DFT results

Task: estimate the PW91 result for ScGa3O6 (space group R3) (remark: doubtful: it includes the strain energy of another functional's geometry).
Answer: energy of mixing from Sc2O3 and Ga2O3 in the R-3 structure 31.83 meV/atom